rhombohedral KSmS2(10-14) covered by hexagonal Zn(0001) was studied in r2SCAN+rVV10 with HSE06 band edges (remark: this method failed a lab check: a barrier's change between two metals on one substrate; 4f levels left out), where its electron barrier height equals 0.790 eV and its hole barrier height equals 2.30 eV.

Within r2SCAN+rVV10 with HSE06 band edges, TiS2/monolayer PdSe2 (remark: this method failed a lab check: a barrier's change between two contacts, against spectra) is found to have an electron barrier height of 1.76 eV and a hole barrier height of 0.484 eV.

Imm2 Cu2GeTe3(121) on P63/mmc MoS2(0001) was studied in r2SCAN+rVV10 with HSE06 band edges (remark: this method failed a lab check: a barrier's change between two metals on one substrate), where its electron barrier height equals 0.808 eV and its hole barrier height equals 0.639 eV.

tetragonal AuBr(001) covered by cubic Au(100) was studied in r2SCAN+rVV10 with HSE06 band edges (remark: this method failed a lab check: a barrier's change between two metals on one substrate), where its electron barrier height equals 1.36 eV and its hole barrier height equals 1.14 eV.

Within r2SCAN+rVV10 with HSE06 band edges, rhombohedral LiCoO2(10-14) covered by orthorhombic ZrSi2(010) (remark: this method failed a lab check: a barrier's change between two metals on one substrate) is found to have an electron barrier height of 1.48 eV and a hole barrier height of 2.77 eV.

P213 CoSi(100) on Immm LiC(112) was studied in r2SCAN+rVV10 with HSE06 band edges (remark: this method failed a lab check: a barrier's change between two metals on one substrate), where its electron barrier height equals 1.58 eV and its hole barrier height equals 3.06 eV.

cubic FeS2(100) covered by hexagonal Ho(10-10) was studied in r2SCAN+rVV10 with HSE06 band edges (remark: this method failed a lab check: a barrier's change between two metals on one substrate; 4f levels left out), where its electron barrier height equals 0.534 eV and its hole barrier height equals 1.70 eV.

Within r2SCAN+rVV10 with HSE06 band edges, tetragonal Ba2TiSi2O8(100) covered by hexagonal SrAg5(0001) (remark: this method failed a lab check: a barrier's change between two metals on one substrate) is found to have an electron barrier height of 0.964 eV and a hole barrier height of 4.90 eV.

HfO2(100) [Pca21] covered by monoclinic Ta2Se3(10-1), coincidence cell 2 was studied in r2SCAN+rVV10 with HSE06 band edges (remark: this method failed a lab check: a barrier's change between two metals on one substrate), where its electron barrier height equals 2.19 eV and its hole barrier height equals 3.85 eV.

In experiments on Pt on PbO, the Schottky barrier for electrons is 0.95 eV (300 K). Fm-3m Pt(111) on Pbcm PbO(100) was studied in r2SCAN+rVV10 with HSE06 band edges (remark: this method failed a lab check: a barrier's change between two metals on one substrate), where its electron barrier height equals 1.17 eV and its hole barrier height equals 1.73 eV.

Within r2SCAN with hybrid band edges, a-Nb0.6Zr0.4O2.3/4H-SiC (remark: a learned potential made the glass; this method failed a lab check: barrier for electrons) is found to have a ΔE_c (Nb0.6Zr0.4O2.3 minus 4H-SiC) of -0.110 eV.

Within r2SCAN+rVV10 with HSE06 band edges, Fm-3m PtSn2(110) on Pnma SrHfO3(001) (remark: this method failed a lab check: a barrier's change between two metals on one substrate) is found to have an electron barrier height of 2.03 eV and a hole barrier height of 3.71 eV.

Within r2SCAN+rVV10 with HSE06 band edges, P63mc Ru7B3(10-10) on P2/c ScTaO4(010) (remark: this method failed a lab check: a barrier's change between two metals on one substrate) is found to have an electron barrier height of 1.77 eV and a hole barrier height of 4.02 eV.

Measurements on Pb on Si find a Schottky barrier for electrons of 0.724 eV (single crystal, (111) face, 298 K, (1x1)i interface, mean homogeneous barrier from patchy-contact fit of 68 diodes, I/V) and a Schottky barrier for holes of 0.55 eV (300 K). the Si(111)–Pb interface was studied in r2SCAN with HSE06 band edges, where its electron barrier height equals 0.822 eV and its hole barrier height equals 0.297 eV.

SiC(110) [F-43m] covered by cubic YMg(110) was studied in r2SCAN+rVV10 with HSE06 band edges (remark: this method failed a lab check: a barrier's change between two metals on one substrate), where its electron barrier height equals 0.732 eV and its hole barrier height equals 1.49 eV.

Within r2SCAN+rVV10 with HSE06 band edges, cubic Rb2S(111) covered by tetragonal FePt(101) (remark: this method failed a lab check: a barrier's change between two metals on one substrate) is found to have an electron barrier height of 0.244 eV and a hole barrier height of 2.72 eV.